AlBr3(C2H4)(g) dissociating to AlBr3(g) and C2H4(g) was studied in B2GP-PLYP-D3(BJ)//ωB97X-D3(BJ) (remark: not checked against measurements), where its bond dissociation energy at 0 K equals 0.51 eV.
Within PBE0-D3(BJ)//ωB97X-D3(BJ), the reactant complex of the gas-phase reaction Hf(CH3)2Cp2 + Si(OH)2(OSiH3)2 → Hf(OSi(OH)(OSiH3)2)(CH3)Cp2 + CH4 (singlet; second reactant: a molecular model of a geminal silanol; surface modeled: silica) (remark: not checked against measurements) is found to have an enthalpy relative to the separated reactants at 298 K of -31.9 kJ mol⁻¹.
gaseous MoHCl3 (name: trichlorohydridomolybdenum) was studied in ωB97M-V//ωB97X-D3(BJ), where its molybdenum 4d content of the orbital containing the added electron in the relaxed negative ion equals 67 %, its chlorine 3p content of the orbital containing the added electron in the relaxed negative ion equals 28 % and its RMS radius of the excess-electron orbital in the relaxed anion equals 1.7 angstrom.
Within r²SCAN+rVV10, the reaction [C7H5O]* + HfCp(NMe2)3 → NMe2* + [C7H5O]Hf(C5H5)(NMe2)2* (HfCp(NMe2)3 = (cyclopentadienyl)tris(dimethylamido)hafnium) at a full inhibitor layer of benzaldehyde (bound by benzaldehyde → C7H5O* + ½ H2; 2.0 per nm²) on clean W(110) (1.48 nm² of surface per supercell) is found to have a Bader charge of the reacting W atom at the transition state of 0.26 e, a Bader charge of the reacting O atom at the transition state of -1.21 e, a Bader charge of the reacting Hf atom at the transition state of 2.38 e and a Bader charge of the reacting N atom at the transition state of -1.16 e.
Within PBE0-D3(BJ)/SMD//B3LYP-D4, the aqueous oxidation of the Si-Si bond of SiH2(OH)-SiH2CH3 (a cluster model of carbon-doped silicon) by H2O2 (3 more waters included explicitly, 1 mol dm⁻³ etchant, oxidation proceeds stepwise) (remark: this method missed its lab check) is found to have a Gibbs free energy of the reactant complex relative to the separated reactants at 25 °C of 21.0 kJ mol⁻¹, a G_rel of the 1st TS (Si–O formation with 2-fold H transfer, 25 °C, separated reactants as reference) of 79.1 kJ mol⁻¹, a G(adduct intermediate) − G(separated reactants) at 25 °C of 80.4 kJ mol⁻¹, a relative Gibbs energy of TS2 at 25 °C (forming Si-O, breaking Si-Si and O-O, transferring H, separated reactants = 0) of 97.8 kJ mol⁻¹ and a product-complex free energy at 25 °C, referenced to the free reactants of -507.3 kJ mol⁻¹.
Within HSE, a Ge atom occupying a N lattice site (Ge_N) in β-silicon nitride (charge -2, spin 1/2, on the N site with 3 Si at a mean 1.74 Å, about Cs symmetry, nucleus: Si with 4 N at 1.72 to 1.74 Å, 4.54 Å from the atom with the most spin) (remark: this charge is never the stable one; the isotropic part lacks core polarization) is found to have a Fermi-contact hyperfine coupling a for silicon-29 of -61.1 MHz and an A_dip(²⁹Si) (A∥ = A_iso + 2A_dip) of -3.56 MHz.
the gas-phase dissociative ionization e⁻ + LaCl3(AsH3) → LaCl2(AsH3) + Cl⁺ + 2 e⁻ was studied in CCSD(T)//ωB97X-D3(BJ) (remark: not checked against measurements), where its thermochemical threshold at 0 K equals 18.42 eV.
Within a collision-limit estimate on r²SCAN-D4//PBE0-D3(BJ), the gas-phase reaction WMe5 → WMe4 + Me (remark: not checked against measurements) is found to have a maximum possible log10 k∞ at 200 °C, k∞ in s⁻¹ of 0.8, a maximum possible log10 k∞ at 300 °C, k∞ in s⁻¹ of 3.8 and a maximum possible log10 k∞ at 400 °C, k∞ in s⁻¹ of 5.9.